Relaxed structures from a DFT study of Te on Sb's site next to Zn on Ga's site in GaSb (F-43m)

They can include metastable forms and reference structures, such as a clean host or a free molecule. Learned potentials proposed many of the starting structures, and made any amorphous part.

A periodic cell (Ga127Sb127TeZn), relaxed in HSE06:
256
Lattice="-12.2812 12.2812 12.2812 12.2812 -12.2812 12.2812 12.2812 12.2812 -12.2812" pbc="T T T"
Ga 9.209 9.212 -9.208
Ga 12.281 12.279 -9.21
Sb 10.743 7.678 -7.677
Sb 7.674 10.748 -7.675
Sb 13.815 10.743 -7.677
Ga 9.209 6.145 -6.14
Ga 6.138 9.214 -6.14
Ga 12.276 9.212 -6.14
Ga 9.208 12.283 -6.139
Ga 6.139 15.355 -6.138
Sb 4.606 4.607 -4.604
Sb 10.734 4.608 -4.597
Sb 16.861 4.615 -4.612
Sb 7.672 7.679 -4.604
Sb 13.813 7.687 -4.597
Sb 4.604 10.748 -4.605
Sb 10.743 10.749 -4.604
Sb 7.674 13.818 -4.605
Sb 4.604 16.887 -4.603
Ga 3.072 3.071 -3.069
Ga 9.204 3.073 -3.067
Ga 15.352 3.069 -3.063
Ga 6.139 6.145 -3.067
Ga 12.277 6.144 -3.073
Ga 18.422 6.137 -3.076
Ga 9.208 9.213 -3.069
Ga 6.133 12.288 -3.068
Ga 12.277 12.281 -3.067
Ga 3.066 15.355 -3.064
Sb 4.605 1.534 -1.535
Sb 16.885 1.536 -1.528
Sb 1.535 4.606 -1.535
Sb 7.671 4.606 -1.531
Sb 13.813 4.608 -1.536
Sb 19.954 4.605 -1.535
Sb 4.603 7.681 -1.532
Sb 10.744 7.678 -1.533
Sb 16.884 7.673 -1.54
Sb 7.671 10.75 -1.536
Sb 4.602 13.819 -1.53
Sb 10.741 13.818 -1.532
Sb 1.537 16.885 -1.522
Sb 1.535 23.024 -1.533
Ga 3.071 -0.002 0
Ga 15.35 -0.002 0.005
Ga 21.495 -0.001 0.005
Ga 0.001 3.072 0.002
Ga 6.138 3.069 0.002
Ga 12.28 3.071 -0.001
Ga 18.423 3.072 0.005
Ga 3.07 6.142 0.001
Ga 9.21 6.141 0
Ga 15.351 6.141 -0.001
Ga 6.14 9.217 0.004
Ga 12.281 9.211 0
Ga 3.034 12.297 -0.009
Ga 9.204 12.281 0.004
Ga 0.01 15.328 0.011
Ga 6.125 15.387 -0.01
Ga 3.094 18.411 0.011
Ga 0.006 21.484 0.007
Sb 10.749 -1.531 1.535
Sb 16.886 -1.536 1.538
Sb 1.534 1.533 1.535
Sb 7.676 1.534 1.534
Sb 13.816 1.537 1.537
Sb 19.957 1.535 1.538
Sb -1.536 4.606 1.536
Sb 4.603 4.605 1.536
Sb 10.745 4.606 1.535
Sb 16.884 4.605 1.537
Sb 1.532 7.677 1.533
Sb 7.673 7.676 1.536
Sb 13.816 7.676 1.535
Sb 10.746 10.748 1.535
Sb 4.58 10.753 1.526
Sb 1.547 13.818 1.548
Sb 7.668 13.841 1.525
Sb -1.522 16.885 1.537
Sb 4.604 16.874 1.548
Sb 1.537 19.943 1.537
Sb -1.533 23.024 1.536
Ga 6.191 12.231 3.032
Ga -0.01 12.297 3.035
Zn 3.028 15.393 3.028
Ga 6.125 18.431 3.034
Ga 9.214 -3.064 3.068
Ga 15.35 -3.071 3.073
Ga 6.139 -0.002 3.067
Ga 12.282 0.002 3.072
Ga 18.419 0.002 3.074
Ga -3.07 3.071 3.073
Ga 3.069 3.068 3.07
Ga 9.211 3.068 3.07
Ga 15.35 3.071 3.073
Ga 0 6.142 3.071
Ga 6.142 6.136 3.069
Ga 12.282 6.139 3.069
Ga 18.419 6.139 3.072
Ga 3.071 9.205 3.072
Ga 9.217 9.204 3.065
Ga -3.065 15.355 3.067
Ga 0.01 18.411 3.095
Ga 3.067 21.486 3.067
Sb 16.887 -4.605 4.606
Sb 7.674 -1.536 4.604
Sb 13.814 -1.536 4.607
Sb -1.536 1.534 4.606
Sb 4.603 1.533 4.604
Sb 10.745 1.535 4.606
Sb 16.885 1.537 4.608
Sb -4.605 4.607 4.607
Sb 1.535 4.604 4.604
Sb 7.676 4.603 4.606
Sb 13.815 4.606 4.607
Sb -1.533 7.681 4.604
Sb 4.604 7.669 4.605
Sb 10.748 7.674 4.607
Sb -4.606 10.748 4.604
Sb 7.689 10.733 4.622
Sb 1.525 10.753 4.581
Sb -1.531 13.82 4.602
Te 4.619 13.802 4.62
Sb -4.604 16.887 4.605
Sb 1.547 16.874 4.604
Sb 4.602 19.951 4.603
Ga 6.133 -3.073 6.134
Ga 12.277 -3.073 6.14
Ga 3.067 -0.002 6.14
Ga 9.207 -0.001 6.139
Ga 15.348 0.001 6.143
Ga 0.001 3.069 6.139
Ga 6.138 3.068 6.139
Ga 12.28 3.07 6.143
Ga -3.068 6.144 6.14
Ga 3.068 6.136 6.143
Ga 9.213 6.136 6.142
Ga 15.352 6.141 6.143
Ga -6.14 9.214 6.139
Ga 0.003 9.217 6.141
Ga 6.141 9.194 6.142
Ga 12.286 9.208 6.142
Ga -3.068 12.289 6.134
Ga 9.228 12.281 6.142
Ga -6.139 15.355 6.14
Ga -0.01 15.387 6.125
Ga 3.034 18.431 6.126
Ga 3.031 12.231 6.192
Ga 6.191 15.39 6.192
Sb 10.746 -7.676 7.674
Sb 7.671 -4.605 7.672
Sb 13.815 -4.609 7.671
Sb 4.604 -1.536 7.674
Sb 10.743 -1.536 7.673
Sb 1.533 1.534 7.677
Sb 7.673 1.535 7.674
Sb 13.815 1.536 7.678
Sb -1.532 4.606 7.671
Sb 4.605 4.603 7.677
Sb 10.748 4.605 7.679
Sb -4.605 7.679 7.673
Sb 1.535 7.676 7.674
Sb 7.679 7.67 7.68
Sb 13.816 7.674 7.68
Sb -7.676 10.748 7.674
Sb 4.621 10.733 7.69
Sb 10.751 10.742 7.68
Sb -1.537 10.75 7.672
Sb -4.606 13.818 7.674
Sb 1.525 13.842 7.669
Sb 7.689 13.8 7.69
Ga 9.218 -9.205 9.218
Ga 12.281 -6.14 9.211
Ga 3.067 -3.064 9.214
Ga 9.208 -3.071 9.209
Ga 15.348 -3.073 9.205
Ga 6.138 -0.001 9.208
Ga 12.276 0 9.21
Ga -3.068 3.073 9.205
Ga 3.069 3.068 9.212
Ga 9.209 3.068 9.21
Ga -6.141 6.145 9.21
Ga -0.001 6.141 9.211
Ga 6.141 6.136 9.214
Ga 12.287 6.134 9.219
Ga -9.209 9.212 9.21
Ga -3.07 9.213 9.209
Ga 3.064 9.204 9.218
Ga 9.214 9.207 9.215
Ga -6.14 12.283 9.208
Ga 0.003 12.281 9.205
Ga 6.141 12.281 9.229
Sb 10.748 -10.747 10.749
Sb 10.744 -4.607 10.744
Sb 7.672 -1.536 10.743
Sb 13.813 -1.543 10.735
Sb 4.606 1.535 10.746
Sb 10.743 1.537 10.744
Sb -4.598 4.608 10.735
Sb 1.534 4.605 10.746
Sb 7.679 4.605 10.748
Sb -7.678 7.678 10.744
Sb -1.534 7.678 10.744
Sb 4.606 7.674 10.749
Sb 10.749 7.673 10.749
Sb -4.605 10.749 10.744
Sb 1.535 10.749 10.746
Sb -1.533 13.818 10.741
Sb 1.534 -1.531 10.75
Sb 7.679 10.742 10.752
Ga 9.21 -6.14 12.281
Ga 6.14 -3.073 12.278
Ga 12.277 -3.068 12.278
Ga 3.071 0.002 12.283
Ga 9.209 0 12.277
Ga -0.002 3.07 12.281
Ga 6.142 3.07 12.281
Ga -3.073 6.144 12.277
Ga 3.068 6.139 12.283
Ga 9.218 6.134 12.288
Ga -6.141 9.212 12.277
Ga -0.001 9.212 12.281
Ga 6.141 9.208 12.286
Ga -3.068 12.282 12.278
Sb 7.671 -4.609 13.816
Sb 4.606 -1.536 13.815
Sb 10.734 -1.543 13.814
Sb 1.536 1.537 13.817
Sb 7.678 1.536 13.816
Sb -1.537 4.608 13.814
Sb 4.606 4.606 13.816
Sb -4.598 7.687 13.814
Sb 1.534 7.676 13.817
Sb 7.679 7.673 13.817
Sb -7.677 10.743 13.816
Ga 9.204 -3.073 15.349
Ga 6.142 0.001 15.349
Ga 3.072 -3.071 15.351
Ga 0.004 -0.002 15.351
Ga -3.064 3.069 15.353
Ga 3.072 3.071 15.351
Ga -0.002 6.141 15.352
Ga 6.142 6.141 15.352
Sb 4.605 -4.605 16.888
Sb 1.537 -1.536 16.887
Sb -1.529 1.536 16.886
Sb 4.607 1.537 16.885
Sb -4.613 4.615 16.862
Sb 1.536 4.605 16.885
Sb -1.541 7.673 16.885
Ga 3.073 0.002 18.42
Ga 0.004 3.072 18.424
Ga -3.077 6.137 18.422
Ga 3.071 6.139 18.42
Sb 1.537 1.535 19.958
Ga 0.004 -0.001 21.496

A periodic cell (Ga127Sb127TeZn), relaxed in DD-r2SCAN (6.5% exact exchange):
256
Lattice="-12.2437 12.2437 12.2437 12.2437 -12.2437 12.2437 12.2437 12.2437 -12.2437" pbc="T T T"
Ga 9.182 9.183 -9.18
Ga 12.243 12.242 -9.182
Sb 10.712 7.653 -7.654
Sb 7.65 10.715 -7.652
Sb 13.773 10.711 -7.653
Ga 9.181 6.126 -6.122
Ga 6.12 9.185 -6.121
Ga 12.239 9.184 -6.122
Ga 9.179 12.245 -6.121
Ga 6.12 15.308 -6.12
Sb 4.592 4.593 -4.59
Sb 10.702 4.594 -4.584
Sb 16.81 4.601 -4.598
Sb 7.649 7.655 -4.59
Sb 13.771 7.662 -4.584
Sb 4.589 10.715 -4.591
Sb 10.71 10.716 -4.591
Sb 7.65 13.775 -4.591
Sb 4.59 16.836 -4.589
Ga 3.062 3.062 -3.06
Ga 9.177 3.064 -3.058
Ga 15.305 3.06 -3.054
Ga 6.121 6.126 -3.058
Ga 12.24 6.125 -3.064
Ga 18.366 6.118 -3.067
Ga 9.181 9.184 -3.06
Ga 12.239 12.244 -3.058
Ga 6.114 12.251 -3.058
Ga 3.057 15.308 -3.055
Sb 4.591 1.53 -1.53
Sb 16.834 1.531 -1.524
Sb 1.53 4.592 -1.531
Sb 7.648 4.592 -1.527
Sb 13.771 4.594 -1.531
Sb 19.893 4.591 -1.53
Sb 16.833 7.65 -1.535
Sb 4.589 7.657 -1.528
Sb 10.711 7.654 -1.529
Sb 7.648 10.717 -1.531
Sb 4.588 13.777 -1.525
Sb 10.708 13.776 -1.528
Sb 1.532 16.833 -1.517
Sb 1.531 22.953 -1.528
Ga 3.061 -0.002 0
Ga 15.303 -0.002 0.005
Ga 21.429 -0.001 0.005
Ga 0.001 3.062 0.002
Ga 6.12 3.06 0.001
Ga 12.243 3.061 -0.001
Ga 18.367 3.062 0.005
Ga 3.06 6.123 0
Ga 9.182 6.122 -0.001
Ga 15.304 6.122 -0.001
Ga 6.122 9.189 0.004
Ga 12.243 9.183 -0.001
Ga 9.176 12.243 0.004
Ga 3.025 12.259 -0.008
Ga 0.012 15.281 0.012
Ga 6.105 15.34 -0.008
Ga 3.084 18.353 0.012
Ga 0.006 21.418 0.007
Sb 10.716 -1.526 1.53
Sb 16.835 -1.531 1.533
Sb 1.53 1.529 1.53
Sb 7.653 1.53 1.529
Sb 13.774 1.532 1.532
Sb 19.896 1.53 1.533
Sb -1.532 4.592 1.531
Sb 4.589 4.59 1.531
Sb 10.712 4.591 1.53
Sb 16.833 4.591 1.532
Sb 1.527 7.653 1.528
Sb 7.65 7.652 1.531
Sb 13.774 7.653 1.53
Sb 4.567 10.72 1.521
Sb 10.713 10.715 1.531
Sb 1.546 13.778 1.546
Sb 7.645 13.798 1.521
Sb -1.517 16.833 1.533
Sb 4.587 16.819 1.546
Sb 1.532 19.882 1.533
Sb -1.529 22.953 1.532
Ga 6.171 12.194 3.023
Ga -0.008 12.259 3.026
Zn 3.016 15.349 3.017
Ga 6.105 18.373 3.026
Ga 9.185 -3.055 3.058
Ga 15.303 -3.062 3.063
Ga 6.12 -0.002 3.058
Ga 12.244 0.002 3.062
Ga 18.363 0.001 3.064
Ga -3.061 3.062 3.063
Ga 3.06 3.059 3.06
Ga 9.183 3.059 3.06
Ga 15.303 3.062 3.063
Ga -0.001 6.123 3.061
Ga 6.123 6.117 3.06
Ga 12.245 6.12 3.06
Ga 18.363 6.121 3.062
Ga 3.061 9.176 3.062
Ga 9.189 9.176 3.056
Ga -3.056 15.308 3.058
Ga 0.012 18.353 3.085
Ga 3.057 21.42 3.058
Sb 16.835 -4.591 4.592
Sb 7.65 -1.531 4.59
Sb 13.772 -1.531 4.593
Sb -1.531 1.53 4.592
Sb 4.589 1.528 4.59
Sb 10.712 1.53 4.592
Sb 16.833 1.532 4.594
Sb -4.591 4.593 4.593
Sb 1.53 4.59 4.59
Sb 7.653 4.589 4.592
Sb 13.773 4.592 4.593
Sb 4.59 7.646 4.591
Sb -1.529 7.657 4.59
Sb 10.715 7.65 4.593
Sb -4.592 10.715 4.59
Sb 1.52 10.72 4.567
Sb 7.665 10.7 4.607
Sb -1.526 13.777 4.589
Te 4.599 13.765 4.6
Sb -4.589 16.836 4.591
Sb 1.546 16.819 4.587
Sb 4.588 19.89 4.589
Ga 6.114 -3.063 6.115
Ga 12.239 -3.064 6.122
Ga 3.057 -0.002 6.121
Ga 9.18 -0.001 6.12
Ga 15.301 0.001 6.124
Ga 0.001 3.06 6.12
Ga 6.12 3.058 6.121
Ga 12.243 3.06 6.124
Ga -3.059 6.126 6.122
Ga 3.059 6.117 6.124
Ga 9.186 6.117 6.123
Ga 15.305 6.122 6.124
Ga -6.121 9.185 6.12
Ga 0.003 9.189 6.123
Ga 6.122 9.166 6.123
Ga 12.248 9.179 6.123
Ga 9.199 12.243 6.123
Ga -3.059 12.251 6.115
Ga -6.12 15.308 6.121
Ga -0.008 15.34 6.106
Ga 3.025 18.373 6.106
Ga 3.023 12.194 6.172
Ga 6.171 15.342 6.172
Sb 7.648 -4.59 7.649
Sb 13.773 -4.595 7.648
Sb -1.527 4.592 7.648
Sb -1.532 10.717 7.649
Sb 1.52 13.798 7.646
Sb 10.713 -7.652 7.65
Sb 4.59 -1.531 7.651
Sb 10.71 -1.531 7.65
Sb 1.528 1.529 7.653
Sb 7.65 1.53 7.651
Sb 13.773 1.531 7.655
Sb 4.591 4.589 7.653
Sb 10.715 4.59 7.656
Sb 7.656 7.647 7.657
Sb 13.774 7.65 7.656
Sb -4.591 7.655 7.65
Sb 1.53 7.652 7.65
Sb -7.653 10.715 7.651
Sb 4.607 10.7 7.665
Sb 10.718 10.709 7.657
Sb -4.591 13.776 7.651
Sb 7.665 13.758 7.665
Ga 9.189 -9.177 9.19
Ga 12.243 -6.121 9.183
Ga 3.058 -3.055 9.186
Ga 9.181 -3.061 9.181
Ga 15.301 -3.064 9.177
Ga 6.12 -0.001 9.18
Ga 12.239 0 9.182
Ga -3.059 3.064 9.177
Ga 3.059 3.059 9.184
Ga 9.182 3.058 9.182
Ga -6.122 6.126 9.182
Ga -0.001 6.122 9.183
Ga 6.122 6.117 9.186
Ga 12.25 6.115 9.191
Ga -9.18 9.183 9.182
Ga -3.061 9.184 9.181
Ga 3.055 9.176 9.19
Ga 9.186 9.179 9.187
Ga -6.121 12.245 9.18
Ga 0.003 12.243 9.177
Ga 6.122 12.243 9.2
Sb 10.715 -10.715 10.716
Sb 10.711 -4.592 10.712
Sb 1.529 -1.526 10.717
Sb 7.649 -1.531 10.711
Sb 13.771 -1.538 10.703
Sb 4.592 1.53 10.713
Sb 10.712 1.532 10.712
Sb -4.585 4.594 10.703
Sb 1.529 4.591 10.713
Sb 7.655 4.59 10.716
Sb 10.716 7.649 10.717
Sb -7.655 7.653 10.712
Sb -1.53 7.654 10.712
Sb 4.592 7.65 10.716
Sb -4.591 10.716 10.711
Sb 1.53 10.715 10.714
Sb 7.656 10.709 10.719
Sb -1.528 13.776 10.708
Ga 9.182 -6.121 12.244
Ga 6.121 -3.064 12.24
Ga 12.24 -3.058 12.24
Ga 3.061 0.002 12.245
Ga 9.181 0 12.24
Ga -0.002 3.061 12.244
Ga 6.123 3.06 12.244
Ga -3.064 6.125 12.24
Ga 3.059 6.12 12.246
Ga -6.122 9.184 12.239
Ga -0.001 9.183 12.244
Ga 6.122 9.179 12.249
Ga -3.059 12.244 12.24
Ga 9.19 6.115 12.25
Sb 7.647 -4.595 13.774
Sb 4.592 -1.531 13.772
Sb 10.702 -1.538 13.772
Sb 1.531 1.532 13.774
Sb 7.654 1.532 13.774
Sb -1.532 4.594 13.772
Sb 4.592 4.592 13.774
Sb 7.655 7.65 13.775
Sb -4.585 7.662 13.772
Sb 1.529 7.653 13.774
Sb -7.654 10.711 13.774
Ga 3.062 -3.062 15.304
Ga 9.177 -3.064 15.302
Ga 0.004 -0.002 15.304
Ga 6.123 0.001 15.302
Ga -3.055 3.06 15.306
Ga 3.062 3.062 15.304
Ga -0.002 6.122 15.305
Ga 6.123 6.122 15.306
Sb 4.591 -4.591 16.836
Sb 1.532 -1.531 16.836
Sb -1.524 1.531 16.834
Sb 4.593 1.532 16.834
Sb -4.599 4.601 16.811
Sb 1.531 4.591 16.833
Sb -1.536 7.65 16.834
Ga 3.063 0.001 18.364
Ga 0.004 3.062 18.368
Ga -3.068 6.118 18.366
Ga 3.061 6.121 18.364
Sb 1.532 1.53 19.897
Ga 0.004 -0.001 21.43

A periodic cell (Ga127Sb127TeZn), relaxed in r2SCAN:
256
Lattice="-12.2643 12.2643 12.2643 12.2643 -12.2643 12.2643 12.2643 12.2643 -12.2643" pbc="T T T"
Sb 10.733 10.728 -10.73
Ga 9.198 9.199 -9.195
Sb 10.73 7.666 -7.667
Sb 7.664 10.733 -7.665
Sb 13.796 10.729 -7.666
Ga 9.197 6.137 -6.133
Ga 6.13 9.201 -6.131
Ga 12.259 9.199 -6.132
Ga 9.195 12.266 -6.131
Ga 6.131 15.334 -6.129
Sb 4.6 4.601 -4.598
Sb 10.72 4.601 -4.592
Sb 16.838 4.609 -4.606
Sb 7.662 7.668 -4.598
Sb 13.794 7.675 -4.592
Sb 4.597 10.733 -4.598
Sb 10.728 10.734 -4.598
Sb 7.663 13.799 -4.598
Sb 4.597 16.864 -4.596
Ga 3.068 3.067 -3.066
Ga 9.192 3.069 -3.064
Ga 15.33 3.065 -3.06
Ga 6.131 6.136 -3.063
Ga 12.26 6.135 -3.069
Ga 18.396 6.128 -3.072
Ga 9.196 9.2 -3.065
Ga 6.125 12.272 -3.063
Ga 12.26 12.265 -3.063
Ga 3.062 15.333 -3.06
Sb 4.599 1.532 -1.533
Sb 16.861 1.534 -1.526
Sb 1.533 4.599 -1.534
Sb 7.66 4.599 -1.529
Sb 13.793 4.602 -1.534
Sb 19.927 4.599 -1.533
Sb 4.597 7.67 -1.53
Sb 10.729 7.667 -1.532
Sb 16.861 7.662 -1.538
Sb 7.661 10.735 -1.534
Sb 4.595 13.8 -1.527
Sb 10.726 13.799 -1.53
Sb 1.535 16.861 -1.519
Sb 1.534 22.992 -1.53
Ga 3.067 -0.002 0
Ga 15.329 -0.001 0.005
Ga 21.466 0 0.005
Ga 0.001 3.067 0.002
Ga 6.13 3.065 0.002
Ga 12.263 3.066 -0.001
Ga 18.398 3.067 0.005
Ga 3.066 6.133 0
Ga 9.197 6.132 -0.001
Ga 15.329 6.132 -0.001
Ga 6.132 9.205 0.004
Ga 12.264 9.198 -0.001
Ga 3.03 12.281 -0.008
Ga 9.192 12.264 0.004
Ga 0.012 15.307 0.013
Ga 6.115 15.365 -0.007
Ga 3.089 18.384 0.013
Ga 0.006 21.454 0.007
Sb 10.734 -1.529 1.533
Sb 16.863 -1.533 1.536
Sb 1.532 1.531 1.533
Sb 7.666 1.532 1.532
Sb 13.797 1.535 1.534
Sb 19.93 1.533 1.536
Sb -1.534 4.599 1.533
Sb 4.597 4.598 1.534
Sb 10.73 4.599 1.533
Sb 16.861 4.599 1.534
Sb 1.53 7.666 1.53
Sb 7.662 7.665 1.533
Sb 13.797 7.665 1.533
Sb 4.574 10.738 1.523
Sb 10.731 10.733 1.533
Sb 7.658 13.822 1.523
Sb -1.52 16.861 1.535
Sb 1.535 19.916 1.536
Sb 1.55 13.803 1.551
Sb 4.592 16.846 1.551
Ga 6.181 12.215 3.028
Ga -0.008 12.28 3.031
Zn 3.022 15.374 3.023
Ga 6.115 18.404 3.031
Ga 9.2 -3.061 3.064
Ga 15.329 -3.066 3.068
Ga -0.001 -0.002 3.067
Ga 6.131 -0.002 3.064
Ga 12.265 0.002 3.068
Ga 18.395 0.002 3.069
Ga -3.066 3.067 3.069
Ga 3.065 3.064 3.066
Ga 9.198 3.064 3.066
Ga 15.329 3.067 3.068
Ga 0 6.133 3.066
Ga 6.133 6.128 3.065
Ga 12.265 6.131 3.065
Ga 18.394 6.131 3.067
Ga 3.066 9.192 3.067
Ga 9.204 9.192 3.06
Ga -3.061 15.333 3.063
Ga 0.012 18.384 3.09
Ga 3.062 21.457 3.064
Sb 16.864 -4.599 4.599
Sb 7.663 -1.534 4.598
Sb 13.795 -1.534 4.601
Sb -1.533 1.533 4.6
Sb 4.597 1.531 4.599
Sb 10.73 1.533 4.601
Sb 16.861 1.535 4.602
Sb -4.599 4.601 4.6
Sb 1.533 4.598 4.598
Sb 7.665 4.597 4.6
Sb 13.796 4.6 4.601
Sb -1.531 7.67 4.597
Sb 4.597 7.659 4.598
Sb 10.733 7.663 4.601
Sb -4.599 10.732 4.598
Sb 1.522 10.738 4.574
Sb 7.678 10.719 4.615
Sb -1.528 13.8 4.596
Te 4.605 13.791 4.605
Sb 1.55 16.845 4.593
Sb -4.597 16.864 4.598
Sb 4.595 19.924 4.596
Ga 6.124 -3.069 6.125
Ga 12.26 -3.069 6.132
Ga 3.062 -0.002 6.132
Ga 9.195 -0.001 6.131
Ga 15.327 0.001 6.135
Ga 0.001 3.065 6.131
Ga 6.13 3.063 6.131
Ga 12.263 3.065 6.135
Ga -3.064 6.136 6.132
Ga 3.064 6.128 6.134
Ga 9.201 6.128 6.134
Ga 15.331 6.132 6.134
Ga -6.132 9.201 6.131
Ga 0.003 9.205 6.133
Ga 6.132 9.182 6.133
Ga 12.269 9.195 6.133
Ga -3.064 12.271 6.125
Ga 9.215 12.264 6.133
Ga -6.13 15.333 6.131
Ga -0.009 15.365 6.116
Ga 3.03 18.404 6.116
Ga 3.027 12.215 6.181
Ga 6.181 15.368 6.181
Sb 7.661 -4.599 7.662
Sb 13.797 -4.603 7.661
Sb 4.597 -1.534 7.664
Sb 10.728 -1.534 7.663
Sb 1.531 1.532 7.667
Sb 7.663 1.533 7.665
Sb 13.796 1.534 7.668
Sb -1.53 4.6 7.661
Sb 4.599 4.597 7.667
Sb 10.733 4.599 7.67
Sb -4.599 7.667 7.663
Sb 1.532 7.665 7.663
Sb 7.669 7.66 7.67
Sb 13.798 7.663 7.669
Sb -7.666 10.732 7.664
Sb -1.535 10.735 7.662
Sb 4.614 10.719 7.678
Sb 10.737 10.727 7.67
Sb -4.599 13.798 7.663
Sb 1.522 13.822 7.658
Sb 7.678 13.781 7.678
Ga 9.205 -9.193 9.205
Ga 12.264 -6.132 9.198
Ga 3.063 -3.061 9.201
Ga 9.196 -3.067 9.197
Ga 15.327 -3.069 9.193
Ga 6.13 -0.001 9.196
Ga 12.259 0 9.198
Ga -3.064 3.069 9.193
Ga 3.065 3.064 9.199
Ga 9.197 3.063 9.198
Ga -6.133 6.137 9.198
Ga -0.001 6.132 9.198
Ga 6.132 6.128 9.202
Ga 12.27 6.126 9.207
Ga -9.196 9.198 9.198
Ga -3.066 9.2 9.197
Ga 3.059 9.192 9.205
Ga 9.202 9.195 9.203
Ga -6.132 12.266 9.196
Ga 0.002 12.264 9.192
Ga 6.132 12.264 9.215
Sb 10.733 -10.733 10.733
Sb 10.729 -4.601 10.729
Sb 1.532 -1.529 10.735
Sb 7.662 -1.534 10.729
Sb 13.794 -1.54 10.721
Sb 4.6 1.533 10.731
Sb 10.73 1.535 10.731
Sb -4.593 4.602 10.722
Sb 1.532 4.599 10.731
Sb 7.668 4.599 10.734
Sb -7.668 7.666 10.731
Sb -1.533 7.667 10.73
Sb 4.6 7.664 10.734
Sb 10.734 7.662 10.735
Sb -4.599 10.733 10.729
Sb 1.532 10.734 10.732
Sb 7.669 10.728 10.737
Sb -1.532 13.799 10.727
Ga 9.198 -6.132 12.264
Ga 6.131 -3.07 12.26
Ga 12.26 -3.064 12.261
Ga 3.067 0.001 12.266
Ga 9.197 0 12.26
Ga -0.001 3.066 12.265
Ga 6.134 3.065 12.264
Ga -3.069 6.136 12.261
Ga 3.064 6.131 12.266
Ga 9.206 6.126 12.271
Ga -6.133 9.199 12.26
Ga -0.002 9.199 12.265
Ga 6.133 9.196 12.27
Ga -3.064 12.265 12.261
Sb 7.66 -4.603 13.797
Sb 4.6 -1.535 13.795
Sb 10.721 -1.54 13.795
Sb 1.534 1.535 13.797
Sb 7.667 1.534 13.796
Sb -1.534 4.602 13.795
Sb 4.6 4.6 13.797
Sb -4.593 7.675 13.796
Sb 1.532 7.666 13.798
Sb 7.669 7.663 13.798
Sb -7.667 10.729 13.797
Ga 3.068 -3.067 15.329
Ga 9.192 -3.069 15.328
Ga 0.005 -0.002 15.329
Ga 6.134 0 15.327
Ga -3.06 3.065 15.331
Ga 3.068 3.067 15.329
Ga -0.001 6.132 15.331
Ga 6.134 6.133 15.331
Sb -4.606 4.609 16.839
Sb 4.599 -4.599 16.864
Sb 1.535 -1.534 16.864
Sb -1.527 1.534 16.862
Sb 4.601 1.534 16.862
Sb 1.534 4.599 16.861
Sb -1.538 7.663 16.862
Ga 3.069 0.001 18.395
Ga 0.005 3.067 18.398
Ga -3.073 6.128 18.397
Ga 3.067 6.131 18.395
Sb 1.535 1.532 19.93
Sb -1.533 4.599 19.927
Ga 0.005 -0.001 21.466
